First-principles data

formula  space group  case  functional  remark  result
α-GaAsO4  -  biaxial ε_∥ = -0.8%, (10-10) plane  PET-MAD-S 1.6 (machine-learned potential)  -  E_strained − E_unstrained 0.444 meV/atom; average in-plane normal stress (+ tensile, − compressive) -0.644 GPa
MgZnSi2O6  R3, #146  -2.4% [11-20] uniaxial strain  DFT (PBEsol)  -  E_strained − E_unstrained 5.763 meV/atom; σ (uniaxial, tension positive) -8.579 GPa
Li4NiPdAs4  C2/m, #12  biaxial ε_∥ = +1%, (001) plane  PET-OMAD-S (machine-learned potential)  -  E_strained − E_unstrained 1.323 meV/atom; average in-plane normal stress (+ tensile, − compressive) 1.218 GPa
KLaTi2O6  Amm2, #38  [001]–[100] shear strain: +3.6%  SevenNet-l3i5+D3(BJ) (machine-learned potential)  doubtful  E_strained − E_unstrained 4.443 meV/atom; τ 3.312 GPa
wurtzite GaSb  -  [1-100]–[11-20] shear strain: +3.38%  PET-MAD-S 1.6 (machine-learned potential)  -  E_strained − E_unstrained 3.129 meV/atom; τ 1.063 GPa
MgCdSSe  R3m, #160  +1.5% [11-20] uniaxial strain  PET-OMat-S+D3(BJ) (machine-learned potential)  -  E_strained − E_unstrained 0.792 meV/atom; σ (uniaxial, tension positive) 0.643 GPa
Na2MoO4  Fd-3m  -1.5% biaxial strain in the (111) plane  PET-MAD-S 1.6 (machine-learned potential)  -  E_strained − E_unstrained 1.943 meV/atom; average in-plane normal stress (+ tensile, − compressive) -1.601 GPa
In6P2As3Sb  P3m1, #156  biaxial ε_∥ = +3%, (0001) plane  PET-OMAD-S (machine-learned potential)  -  E_strained − E_unstrained 9.770 meV/atom; average in-plane normal stress (+ tensile, − compressive) 2.217 GPa
MnCoB2  Pmn2_1, #31  +1.2% [001] uniaxial strain  CHGNet 0.3.0 (machine-learned potential)  -  E_strained − E_unstrained 0.551 meV/atom; σ (uniaxial, tension positive) 2.012 GPa
Cu2In2SnSb  P-4m2, #115  biaxial ε_∥ = +4.5%, (001) plane  SevenNet-0 (machine-learned potential)  -  E_strained − E_unstrained 19.45 meV/atom; average in-plane normal stress (+ tensile, − compressive) 2.853 GPa
ZrMoN2  P-6m2  -2% biaxial strain in the (10-10) plane  SevenNet-0 (machine-learned potential)  -  E_strained − E_unstrained 9.790 meV/atom; average in-plane normal stress (+ tensile, − compressive) -7.036 GPa
Ti2VMoN2  Imm2  +1% uniaxial strain along [010]  PET-OMat-S (machine-learned potential)  -  E_strained − E_unstrained 0.990 meV/atom; σ (uniaxial, tension positive) 2.544 GPa